DFT results

LC-ωPBE-D3(BJ)/SMD//B3LYP-D4 run on formation of SiH3(OH) and Si(OH)2(NHSiH3)2 from H2O and Si(OH)(OSiH3)(NHSiH3)2 in aqueous solution, pure water as a continuum only, non-dissociated solutes at 1 mol/L (remark: checked against only a few measurements) finished: Gibbs free energy of reaction at 25 °C = 12.2 kJ mol⁻¹
RPBE run on MoP (molybdenum phosphide) (P-6m2), WC-type finished: a-axis length = 3.256 angstrom, lattice parameter c = 3.206 angstrom [measured: a = 3.23 Å (hP2)]
RPBE//rev-vdW-DF2 run on reaction AlCpCl* → Al(Cp)* + Cl* on Al-terminated Al3Ta(110) (remark: this method puts whole depositions too far uphill) finished: energy of reaction with all species adsorbed separately = 0.33 eV
r2SCAN+rVV10 run on a 3-atom Al cluster on Si(111), with one CH3 on each top Si atom, lowest flat-lying form finished: shortest intracluster Al–Al distance = 2.50 angstrom, nearest-neighbour distance to surface H = 3.53 angstrom, cluster charge by Bader (QTAIM) partitioning = 0.06 e, net Hirshfeld spin moment of the cluster = 0.9 μ_B, cluster/support interaction energy with the isolated cluster kept at its adsorbed geometry (positive for attraction) = 0.26 eV
DFT-r2SCAN run on amorphous InGaZnO4 of low density (5.24 g/cm³), O atom (bonded to 1 In, 1 Ga and 1 Zn at 1.84 to 2.05 Å), defect-free, quenched sample 7 (remark: such values missed their lab check; a learned potential made the glass) finished: ¹⁷O QCC (C_Q) = 4.85 MHz, EFG asymmetry parameter η = 0.40
r2SCAN + Boltzmann transport with a constant mean free path run on TaPtTe5 (tantalum platinum telluride) (Cmcm), r²SCAN geometry, a < b < c setting (remark: this method missed its lab check; without dispersion, so weakly bound layers or chains may lie too far apart; so anisotropic that a polycrystal's value can lie far from the mean; numerically unsure, as it hardly conducts in one direction) finished: low-field Hall coefficient R_0 for H ∥ a at T = 295 K = 49.8 ×10⁻¹⁰ m³/C, ordinary Hall effect (OHE) coefficient in a weak b-axis magnetic field at 295 K (negative for electrons) = 7.55 ×10⁻¹⁰ m³/C, R_H (ordinary, B → 0, B ∥ c, T = 295 K, negative if electron-like) = 11.8 ×10⁻¹⁰ m³/C, ordinary R_H at 295 K (low-field limit, directional average, negative if electron-like) = 23.1 ×10⁻¹⁰ m³/C
r2SCAN ΔSCF on r2SCAN+rVV10 geometries run on pristine α-Al2O3(0001), Si atom (in C4H12NSi; bonded to 2 C and N, and to O of the surface) of the adsorbed product of the step SiMe2(NMe2)2 → SiMe2(NMe2)* + NMe2*, surface concentration Γ = 0.73 nm⁻² (remark: not checked against measurements; the product may have lower forms) finished: Si 2p3/2 CLS w.r.t. Si coordinated to 2 N and 2 C in the free Me2Si(NMe2)2 molecule = 0.70 eV, initial-state part of the Si 2p3/2 shift (relative to Si bonded to 2 N and 2 C in gaseous SiMe2(NMe2)2) = 1.54 eV, final-state (screening) part of the Si 2p3/2 shift (relative to Si bonded to 2 N and 2 C in gaseous SiMe2(NMe2)2) = -0.84 eV
DFT-r2SCAN run on α-quartz SiO2 (P3221), interstitial Al finished: Bader charge of the Al atom in charge state +3 = 2.60 e, Bader charge of the Al atom in charge state +1 = 2.59 e, Bader charge of the Al atom in charge state -1 = 2.34 e
ωB97M-V//ωB97X-D3(BJ) run on gas-phase dissociative electron attachment e⁻ + HfCp2F → HfCpF + Cp⁻ (remark: not checked against measurements; spin-contaminated) finished: 0 K thermochemical threshold energy = 2.68 eV
DFT-r2SCAN run on beta-Ga2O3, fluorine hopping between interstitial positions, path: the lowest for long-range travel along one line, charge -1 (remark: not checked against measurements) finished: migration barrier = 0.51 eV, migration volume ΔV_m = ∂E_m/∂P = -2.1 Å³, rate of change of the diffusion barrier with equibiaxial tensile strain in the (001) plane = 27 meV/%, strain derivative of the migration barrier for uniaxial stress along [100] (tensile strain positive) = 64 meV/%
optB88-vdW//rev-vdW-DF2 run on an adlayer of OH on Si-terminated HfSi(210) (axes b < c < a), 1.07 nm² cell (remark: not checked against measurements; lies above a mixture of thinner and denser layers in rev-vdW-DF2) finished: average formation energy per adsorbate at a coverage of 5.6 nm⁻², relative to gas-phase H2O and H2 = -1.23 eV, average formation energy per adsorbate at a coverage of 11.2 nm⁻², relative to gas-phase H2O and H2 = -1.03 eV
ωB97X-D3(BJ) run on gaseous HCOCl⁺, doublet, cation of: formyl chloride finished: C–O distance = 1.226 angstrom, C–H distance = 1.109 angstrom, C–Cl distance = 1.644 angstrom, θ(Cl–C–H) = 122 °, θ(Cl–C–O) = 122 °, θ(H–C–O) = 116 °
scalar-relativistic r2SCAN run on carbon–tantalum neutral-atom pair in isolation, energetically most favorable electronic state identified finished: energy of the HOMO with the atoms 0.5 Å apart = -2.55 eV, energy of the HOMO with the atoms 0.6 Å apart = -3.57 eV, energy of the HOMO with the atoms 0.7 Å apart = -3.72 eV, energy of the HOMO with the atoms 0.8 Å apart = -3.91 eV, energy of the HOMO with the atoms 0.9 Å apart = -3.26 eV, energy of the HOMO with the atoms 1 Å apart = -3.97 eV
HSE06-D3//r2SCAN+rVV10 run on HF(ads) on freestanding ML-WSe2, non-dissociative adsorption, θ = 0.66 nm⁻² (remark: not checked against measurements) finished: adsorption energy E_ads (negative = exothermic) = -0.17 eV
RPBE//rev-vdW-DF2 run on the reaction Rh(Cp)* + H* → Rh* + CpH* on Al/Rh-terminated RhAl(110) (remark: the saddle has no imaginary mode on a rigid slab; the saddle is only one stage's, and another may be higher; DFT didn't follow the whole path) finished: activation energy relative to the separately adsorbed reactants = 1.95 eV
rev-vdW-DF2 run on B adatom on the Mo(110) surface with an initial F areal density of 10.7 nm⁻², slab cell with a surface area of 1.12 nm² (remark: the layer has a lower arrangement that the search missed) finished: Bader charge on the adsorbate (net) = -0.83 e, adsorption-induced work function change = 0.09 eV, highest harmonic vibrational frequency of the adsorbate = 832 1/cm
ωB97M-V//ωB97X-D3(BJ) run on the gas-phase ion-pair formation e⁻ + ZnEt(tBu) → ZnEt⁻ + tBu⁺ + e⁻ (remark: not checked against measurements) finished: 0 K thermochemical threshold energy = 8.32 eV
ωB97M-V//ωB97X-D3(BJ) run on gas-phase reaction e + Ag(N2) → N2⁺ + Ag + 2e (remark: not checked against measurements; unsure, as CCSD(T) disagrees) finished: 0 K thermochemical threshold energy = 15.95 eV
r2SCAN+rVV10//rev-vdW-DF2 run on surface decomposition of CH2NH* to CHNH* + H* on the Si termination of tetragonal-phase MoSi2(112) (remark: not checked against measurements) finished: energy of reaction with all species adsorbed separately = 0.33 eV
CCSD(T)//ωB97X-D3(BJ) run on electron-induced heterolytic cleavage CFClBrI → CClBrI⁺ + F⁻ in the gas phase (remark: not checked against measurements) finished: 0 K thermochemical threshold energy = 8.76 eV
PBEsol on r2SCAN geometries run on aluminum interstitial in amorphous MgAl2O4, total charge +1, E_F halfway between the band edges, sample mean over cells with the metal at each cell's lowest-energy site (remark: not checked against measurements; a learned potential made the glass) finished: insertion energy relative to bulk Al = 0.44 eV, solution energy with a gas-phase Al atom as reference = -3.37 eV
DFT-r2SCAN run on wurtzite AlN doped with 8.33% Y on the cation sites, (0001) epitaxial film, -2% biaxial strain, alloy modeled by one Al44Y4N48 SQS (remark: the same calculation in r2SCAN+rVV10 missed its lab check) finished: electronic dielectric constant in the basal plane = 4.41, electronic dielectric constant along [0001] = 4.62
r2SCAN (VASP) run on Ru (Fm-3m), W_Ru at the ISF on the (111) plane (remark: not checked against measurements) finished: segregation energy at the site closest to the fault plane (negative = bound) = 0.033 eV, segregation energy at the lowest-energy site near the fault (negative = bound) = -0.011 eV
r2SCAN with HSE06 band edges run on B-Ta2O5, phosphorus dopant on a tantalum site (P_Ta) (remark: a further charge may be stable) finished: highest stable charge q = 0.00 e, minimum stable charge state = -2 e
HSE06 on r2SCAN+rVV10 geometries run on m-HfO2 (110) slab in vacuum (P21/c, 6 cation layers), no adsorbates (remark: not checked against measurements; the k-mesh can miss a band edge) finished: IP (average of both sides) = 6.79 eV, χ (mean of both faces) = 1.59 eV, calculated band gap (counting any surface states) = 5.20 eV
HSE06 on r2SCAN+rVV10 geometries run on GaN with 16.7% cation-site Sc doping in the layered-hexagonal (h-BN-type) phase, layers held planar, film constrained in plane to the (0001) net of the wurtzite phase, equibiaxial strain +1%, alloy modeled by one Ga40Sc8N48 SQS (remark: not checked against measurements) finished: energy difference from the wurtzite film, E − E_film(wurtzite) = 402.9 meV per formula unit
ωB97M-V/SMD//B3LYP-D4 with no outer waters run on uncharged aqueous species [GaCl3(H2O)], tetrahedral, spin multiplicity 1 finished: lowest Ga–Cl Wiberg bond index = 0.85, highest Wiberg bond index (WBI) between Ga and Cl = 0.86, Ga–OH2 Wiberg bond index = 0.39
ωB97X-D3(BJ) run on gaseous ZrFCl2⁺, singlet, cation of: dichlorofluorozirconium finished: net atomic charge of zirconium in the Hirshfeld scheme = 1.20 e, net atomic charge of fluorine in the Hirshfeld scheme = -0.17 e, per-atom Cl Hirshfeld charge = -0.01 e
PW6B95-D3(BJ)//ωB97X-D3(BJ) run on the gas-phase abstraction Cu(dmap)2 + H → Cu(CH3N(CH3)CHCH(CH3)O)(dmap) + H2, dmap: 1-dimethylamino-2-propoxide (remark: the same calculation in ωB97M-V missed its lab check on transition metals' reaction enthalpies) finished: enthalpy change of the reaction at 298 K = -89.0 kJ mol⁻¹
DFT-HSE06 run on 4H-SiC (P63mc), Cu on Si's site, 4H polytype, charge -1, spin 1, on the hexagonal site of Si, about C3v symmetry, nucleus: Si with 4 C at 1.85 to 1.90 Å, 3.06 Å from the atom with the most spin, mean of 6 alike (remark: not fully relaxed) finished: Voronoi spin population of the atom = 0.013 electrons, spin-up minus spin-down s occupation in the atom's PAW sphere = -0.001 electrons, net p-electron spin within the atom's projector augmented-wave sphere = -0.002 electrons, d contribution to the site's PAW-sphere spin magnetisation = 0.008 electrons
HSE06-D3(BJ)//r2SCAN+rVV10 run on hydroxylated rutile SnO2(110), with 4.7 terminal OH and 4.7 bridging OH per nm², reaction O-Sn(NMe2)3* + H2O → O-Sn(NMe2)2(OH)* + HNMe2 (co-reactant's ligand exchange; following O-H* + Sn(NMe2)4 → O-Sn(NMe2)3* + HNMe2; the grafted Sn is bonded to one O and one OH of the surface), 1.29 nm² cell (remark: not checked against measurements; sensitive to the slab's thickness) finished: precursor-state adsorption energy before reaction (negative = bound) = -0.75 eV, ΔE_rxn from the separated reactants to the separated products, at the most favourable site found = -0.51 eV, ΔE_rxn from the separated reactants to the adsorbed products, prior to desorption = -0.23 eV
DFT (LDA) run on TiO2 in the rutile structure with Sn occupying 1 of the Ti sites in 8 formula units, coherent epitaxial (101) film on RuO2 substrate, space group P-1, parent rutile axes (remark: not checked against measurements; functionals disagree on whether it's polar; for one orientation of the dopants; undoped rutile TiO2 comes out much too soft; includes local shifts around the defects) finished: formal-charge ionic polarization = 0.0 μC/cm²